Simulation summary

Within hybrid DFT (HSE06), the (010) surface of Sc6SeS5 (space group C2/m) (5.5 Å film) is found to have a theoretical band gap of 0.00 eV. AgAu3Al2 (space group Amm2) was studied in DFT-PBEsol, where its theoretical band gap equals 0.00 eV. Ca2LaRh (space group Cmcm) was studied in hybrid DFT (HSE06), where its theoretical band gap equals 0.00 eV. Within HISS+SOC, TiRhCuSn (space group F-43m) is found to have a theoretical band gap of 0.23 eV.